DFT results

InGaZnO₄ (amorphous), Ga atom (with a share of the trapped electrons; neighbours O at 1.91 and 1.98 Å; nearest metal Zn at 2.57 Å; 2.39 Å from the defect) at an O vacancy holding one H (charge -1; as H on metal; the missing O was bonded to 3 In and 1 Ga; nearest metals In at 2.1 Å, In at 2.3 Å, Ga at 2.4 Å, In at 2.6 Å and Ga at 3.7 Å) | r2SCAN (remark: a learned potential made the glass; metals trap two of the electrons, and in HSE06 such forms are almost never as stable as charge +1) | increase in s-electron count within the atomic sphere relative to the same atom without the defect 0.32